First-principles data

- Mn2RuC6N6 [P-31m]: HSE06 total magnetic moment per atom 0.0 μB per atom
- MnFe8Pd3 [Pmmm]: r²SCAN total magnetic moment per atom 2.4 μB per atom
- CrNiF6 [R-3], -3% equibiaxial strain in (0001), other strain components zero: r²SCAN total magnetic moment per atom 0.0 μB per atom
- Ir5Co [Amm2], spiral magnetic structure, 90° turn angle: BLYP total magnetic moment per atom 0.0 μB per atom
- Mg2GdAg [I4/mmm]: PBEsol total magnetic moment per atom 0.0 μB per atom
- CoRu2Fe [P4/mmm]: BLYP+SOC (remark: doubtful) total magnetic moment per atom 0.1 μB per atom
- CdCo2AsP [I4mm]: PBEsol total magnetic moment per atom 0.1 μB per atom
- Li2MnZrSe4 [P2/m], magnetic ordering: ferromagnetic: HSE06 total magnetic moment per atom 0.6 μB per atom
- VSn2S4Se2 [C2/m], same cell size and shape as TaSn2S4Se2: rVV10 total magnetic moment per atom 0.1 μB per atom
- NpNi2 [R-3m], +1.5% strain along [0001], no Poisson relaxation: r²SCAN total magnetic moment per atom 0.0 μB per atom [experiment: unstrained NpNi2 (Fd-3m): saturation moment per atom 0.4 μB]
- CrIr2 [I4/mmm], same cell size and shape as CrPt2: MS1 total magnetic moment per atom 0.0 μB per atom
- NaLi2CrO4 [I-42m]: TASK total magnetic moment per atom 0.1 μB per atom